Co5 Pt1 Ta1 Ti1 in Pmm2 / PET-OMat-S (machine-learned potential) (remark: without LO-TO splitting) / top zone-centre optical mode 269 cm-1
Pb6ZnSTe6 in R3m / PET-OMAD-S (machine-learned potential) (remark: without LO-TO splitting) / top zone-centre optical mode 180 cm-1
W2Nb3Ni in Pmmm / DFT (PBEsol) (remark: without LO-TO splitting) / top zone-centre optical mode 223 cm-1
Ba1 Mn1 Sb1 in P4/nmm / SevenNet-0 (machine-learned potential) (remark: not the ground state; without LO-TO splitting) / top zone-centre optical mode 151 cm-1
F8 I1 O2 Sb1 in P21/c, under an applied pressure of 8 GPa / DFT-LDA (remark: without LO-TO splitting) / top zone-centre optical mode 746 cm-1
Cu1 Nb3 in Cmmm / SevenNet-0 (machine-learned potential) (remark: without LO-TO splitting) / top zone-centre optical mode 199 cm-1
C14H8S6 in P21/c, under an applied pressure of 3 GPa / PET-OMat-S+D3(BJ) (machine-learned potential) (remark: without LO-TO splitting) / top zone-centre optical mode 3224 cm-1
C4H2N2O4 in P21/c, under an applied pressure of 3 GPa / rVV10 (remark: without LO-TO splitting) / top zone-centre optical mode 3129 cm-1